r2SCAN+rVV10 run on Ag2GaVO2(AsO4)2 (001) surface (Pna2_1, #33) (remark: may be polar) finished: surface energy = 0.85 J/m²
r2SCAN+rVV10 run on SnTe3 (P4/mmm), (102) surface (remark: perhaps lowered by a distortion) finished: surface energy = 0.30 J/m²
r2SCAN run on TcAlGe (103) surface (I4mm, #107) (remark: may be polar) finished: surface energy = 2.15 J/m²
r2SCAN run on LiInPb2 (P4/mmm), (311) surface (remark: perhaps lowered by a distortion) finished: surface energy = 0.37 J/m²
r2SCAN+rVV10 run on Nb3Ir4In2Sb3 (111) surface (P-43m, #215) finished: surface energy = 1.84 J/m²
r2SCAN run on Ti3V2Sn3 (10-12) surface (P6_3/mcm, #193) finished: surface energy = 1.42 J/m²
r2SCAN+rVV10 run on nitrogen(III) fluoride (NF3) (P-1, #2), (1-10) face finished: surface energy = 0.09 J/m²
r2SCAN run on Li3Mn3Sn2 (111) surface (Pn-3m, #224) finished: surface energy = 0.86 J/m²
r2SCAN run on WC-type zirconium monosulfide (10-10) surface (P-6m2, #187) finished: surface energy = 1.63 J/m²
r2SCAN run on FeCoSi2 (101) surface (P2_1, #4) finished: surface energy = 2.23 J/m²
r2SCAN+U run on Mg2MnNb2O8 (C2/c), (001) surface finished: surface energy = 1.14 J/m²
r2SCAN run on Pd5AgHg2 (100) surface (P4/mmm, #123) finished: surface energy = 1.19 J/m²
r2SCAN+rVV10 run on Cs2CdGeSe4 (100) surface (C2/c, #15) finished: surface energy = 0.33 J/m²
r2SCAN run on Lu2HfZrAuTl3 (104) surface (P4mm, #99) finished: surface energy = 1.00 J/m²
r2SCAN run on WRuB4 (P-6m2), (10-11) surface finished: surface energy = 2.98 J/m²
r2SCAN+rVV10 run on Cs2Au2Cd (010) surface (Immm, #71) finished: surface energy = 0.34 J/m²
r2SCAN run on orthorhombic calcium ferrate(IV), (10-1) face finished: surface energy = 1.28 J/m²
r2SCAN run on TiV2B4 (121) surface (Immm, #71) finished: surface energy = 3.33 J/m²
r2SCAN run on barium nickelate (BaNiO3) (Pnma, #62), (011) face, no spin finished: surface energy = 0.69 J/m²
r2SCAN+rVV10 run on Ag6Sn3Ge4Si3P12 (R3), (21-31) surface finished: surface energy = 1.05 J/m²
r2SCAN+rVV10 run on NdHf3S6 (010) surface (Cmcm, #63) finished: surface energy = 0.78 J/m²
r2SCAN run on HoScPd (Pnma), (012) surface finished: surface energy = 1.37 J/m²
r2SCAN+rVV10 run on tetragonal thallium monosulfide (110) surface (I4/mcm, #140) finished: surface energy = 0.31 J/m²
r2SCAN run on aluminium chloride (AlCl3) (Fddd, #70), (113) face finished: surface energy = 0.12 J/m²